Computed values

| crystal | case | theory | remark | desorption energy of the etch product [eV] |
|---|---|---|---|---|
| fluorinated α-Al2O3(0001), with 15.3 F per nm² | reaction AlH3* → Al vacancy + AlH3(g) at a top Al atom (originally bonded to 3 O and 3 F), 1.37 nm² cell | r²SCAN+rVV10 | not checked against measurements | 3.58 |
| (11-20) surface of α-AlF3 | reaction Al(CO)* + 3 F* → Al vacancy + AlF3(CO)(g) at a top Al atom (originally bonded to 5 F), surface area of 1.39 nm² per cell | ωB97M-V//r²SCAN+rVV10 | not checked against measurements | 4.19 |
| fluorine-terminated m-HfO2(-111) with a F surface density of 18.3 nm⁻² | reaction Hf(TMEDA)* + 4 F* → Hf vacancy + HfF4(TMEDA)(g) (TMEDA = tetramethylethylenediamine) at a top Hf atom (originally bonded to already come out onto the surface, 6.3 Å from its site, and has 6 F), reconstructed surface, 1.31 nm² cell | rev-vdW-DF2//r²SCAN+rVV10 | not checked against measurements; the surface has many rebuilt forms, and lower ones may exist; the surface is metastable, as it has a lower form | 2.80 |